First-principles data

## gas-phase reaction Ru(C2H5)Cp(CO) + Si(OH)3(Si(OH)3) → Ru(Si(OH)3)2(C2H5)Cp(CO), second reactant: a molecular model of an oxygen vacancy, which is an Si-Si bond; surface modeled: silica
PBE0-D3(BJ)//ωB97X-D3(BJ) results
remark: not checked against measurements
ΔH of reaction at 298 K: -158.7 kJ mol⁻¹

## the gas-phase silylation SiH3I + SiH4 → Si2H6 + HI
CCSD(T)//ωB97X-D3(BJ) results
remark: not checked against measurements
ΔH of reaction at 298 K: 76.8 kJ mol⁻¹

## the gas-phase reaction MoO2Br2 + Si(OH)(CH3)(OSiH3)2 → MoO2(OSi(CH3)(OSiH3)2)Br + HBr, second reactant: a molecular model of a silanol beside a methyl; surface modeled: a low-k organosilicate
PW6B95-D3(BJ)//ωB97X-D3(BJ) results
remark: not checked against measurements
ΔH of reaction at 298 K: -6.7 kJ mol⁻¹

## reaction of CuCl with SiH4 to form Cu(SiH3) and HCl in the gas phase
ωB97M-V//ωB97X-D3(BJ) results
remark: not checked against measurements
ΔH of reaction at 298 K: 65.7 kJ mol⁻¹
ΔG of reaction at 100 °C and 1 bar: 62.1 kJ mol⁻¹
ΔG of reaction at 200 °C and 1 bar: 60.9 kJ mol⁻¹
ΔG of reaction at 300 °C and 1 bar: 59.5 kJ mol⁻¹
ΔG of reaction at 400 °C and 1 bar: 58.1 kJ mol⁻¹

## gas-phase reaction Al(CH3)3 + Si(NH2)(OSiH3)3 → Al(NHSi(OSiH3)3)(CH3)2 + CH4, second reactant: a molecular model of an amino group on oxide; surface modeled: silicon oxynitride
r²SCAN-D4//ωB97X-D3(BJ) results
remark: not checked against measurements; the new group bends back onto the metal, which a surface may not allow
ΔH of reaction at 298 K: -124.1 kJ mol⁻¹

## the gas-phase reaction AlMe2(NHiPr) → AlMe2(NH2) + propene
ωB97M-V//PBE0-D3(BJ) results
remark: not checked against measurements
enthalpy change of the reaction at 298 K: 62.1 kJ mol⁻¹
Gibbs energy change on reaction at 298 K and 1 bar: 12 kJ mol⁻¹
Gibbs energy change on reaction at 500 K and 1 bar: -25 kJ mol⁻¹
Gibbs energy change on reaction at 700 K and 1 bar: -62 kJ mol⁻¹

## gas-phase silylation Rh(C2H4)2Cp + SiH4 → Rh(C2H4)2(SiH3) + CpH
ωB97M-V//ωB97X-D3(BJ) results
remark: not checked against measurements
ΔH of reaction at 298 K: 106.6 kJ mol⁻¹
ΔG of reaction at 100 °C and 1 bar: 92.5 kJ mol⁻¹
ΔG of reaction at 200 °C and 1 bar: 88.4 kJ mol⁻¹
ΔG of reaction at 300 °C and 1 bar: 84.2 kJ mol⁻¹
ΔG of reaction at 400 °C and 1 bar: 80.0 kJ mol⁻¹

## gas-phase oxidative addition IrCp + H2 → IrH2Cp
ωB97M-V//ωB97X-D3(BJ) results
remark: this method missed its lab check on transition metals' reaction enthalpies; strong spin-orbit coupling is left out
ΔH of reaction at 298 K: -256.9 kJ mol⁻¹
ΔG of reaction at 100 °C and 1 bar: -205.5 kJ mol⁻¹
ΔG of reaction at 200 °C and 1 bar: -191.7 kJ mol⁻¹
ΔG of reaction at 300 °C and 1 bar: -177.8 kJ mol⁻¹
ΔG of reaction at 400 °C and 1 bar: -163.8 kJ mol⁻¹

## gas-phase reaction AlBr → Al + Br
rev-vdW-DF2//PBE0-D3(BJ) results
remark: not checked against measurements
molar reaction enthalpy at 298 K: 433.7 kJ mol⁻¹

## gas-phase reaction NbOCl3 → NbOCl2 + Cl
RPBE//PBE0-D3(BJ) results
remark: not checked against measurements
molar reaction enthalpy at 298 K: 423.7 kJ mol⁻¹

## gas-phase reaction SiI3OC(CH3)(CHC(CH3)(O)) → SiI2OC(CH3)(CHC(CH3)(O)) + I
PBE0-D3(BJ) results
molar reaction enthalpy at 298 K: 137.2 kJ mol⁻¹
ΔS_rxn (298 K, 1 bar): 129 J/(mol K)

## vapor-phase conversion of WO2Cl2 and SiH3 into WO2Cl and SiH3Cl by an abstraction mechanism
ωB97M-V//ωB97X-D3(BJ) results
remark: this method missed its lab check on transition metals' reaction enthalpies; strong spin-orbit coupling is left out
ΔH of reaction at 298 K: -24.6 kJ mol⁻¹
ΔG of reaction at 100 °C and 1 bar: -31.3 kJ mol⁻¹
ΔG of reaction at 200 °C and 1 bar: -32.7 kJ mol⁻¹
ΔG of reaction at 300 °C and 1 bar: -34.1 kJ mol⁻¹
ΔG of reaction at 400 °C and 1 bar: -35.3 kJ mol⁻¹

## gas-phase reaction AlMe2(tBu) → AlHMe2 + Me2C=CH2
PBE0-D3(BJ) results
remark: not checked against measurements
enthalpy change of the reaction at 298 K: 96.4 kJ mol⁻¹
ΔS_rxn at 298 K and 1 bar: 154 J/(mol K)

## gas-phase insertion reaction of SiCl2 with PtCl2(CO)2 giving Pt(SiCl3)Cl(CO)2
r²SCAN-D4//ωB97X-D3(BJ) results
remark: the same calculation in ωB97M-V missed its lab check on transition metals' reaction enthalpies
ΔH of reaction at 298 K: -266.3 kJ mol⁻¹

## gas-phase reaction Ru(cymene)(chd) → Ru(chd) + cymene, chd: 1,3-cyclohexadiene, cymene: p-cymene
rev-vdW-DF2//PBE0-D3(BJ) results
remark: not checked against measurements
molar reaction enthalpy at 298 K: 316.2 kJ mol⁻¹

## the gas-phase reaction Mo(CO)5 + SiF(OH)(OSiH3)2 → MoH(OSiF(OSiH3)2)(CO)5, second reactant: a molecular model of a silanol beside a fluoride; surface modeled: silica
ωB97M-V//ωB97X-D3(BJ) results
remark: not checked against measurements; the product's new H bridges the metal and a ligand's carbon
ΔH of reaction at 298 K: -0.5 kJ mol⁻¹
ΔG of reaction at 100 °C and 1 bar: 70.9 kJ mol⁻¹
ΔG of reaction at 200 °C and 1 bar: 90.9 kJ mol⁻¹
ΔG of reaction at 300 °C and 1 bar: 110.9 kJ mol⁻¹
ΔG of reaction at 400 °C and 1 bar: 130.8 kJ mol⁻¹

## the gas-phase reaction WOF2 → WOF + F
CCSD(T)//PBE0-D3(BJ) results
molar reaction enthalpy at 298 K: 584.8 kJ mol⁻¹

## gas-phase reaction MoOBr3 + H2 → Mo(O)HBr2 + HBr
CCSD(T)//PBE0-D3(BJ) results
remark: not checked against measurements
enthalpy change of the reaction at 298 K: 85.6 kJ mol⁻¹

## gas-phase oxidative-addition reaction [Ir(acac)(CO)] + HCl → [IrH(acac)Cl(CO)], acac: acetylacetonate
r²SCAN-D4//ωB97X-D3(BJ) results
remark: the same calculation in ωB97M-V missed its lab check on transition metals' reaction enthalpies
ΔH of reaction at 298 K: -210.2 kJ mol⁻¹

## the gas-phase ligand exchange PtCl2(CO)2 + SiH3N(CH3)2 → Pt(N(CH3)2)Cl(CO)2 + SiH3Cl
r²SCAN-D4//ωB97X-D3(BJ) results
remark: not checked against measurements
ΔH of reaction at 298 K: 36.8 kJ mol⁻¹

## gas-phase reaction HfCl3(NHEt) → HfCl3(NH2) + C2H4
ωB97M(2)//PBE0-D3(BJ) results
remark: not checked against measurements
enthalpy change of the reaction at 298 K: 76.9 kJ mol⁻¹

## gas-phase reaction SiH2Br2 → SiBr2 + H2
CCSD(T)//PBE0-D3(BJ) results
enthalpy change of the reaction at 298 K: 143.0 kJ mol⁻¹

## gas-phase proton-transfer reaction AlCl3 + CH3OH → Al(CH3O)Cl2 + HCl
PW6B95-D3(BJ)//ωB97X-D3(BJ) results
ΔH of reaction at 298 K: 15.5 kJ mol⁻¹

## gas-phase reaction HfCp2Cl2 + B(OH)(OSiH3)2 → Hf(OB(OSiH3)2)Cp2Cl + HCl, second reactant: a molecular model of boron's hydroxyl; surface modeled: silica
PW6B95-D3(BJ)//ωB97X-D3(BJ) results
remark: not checked against measurements
ΔH of reaction at 298 K: 20.9 kJ mol⁻¹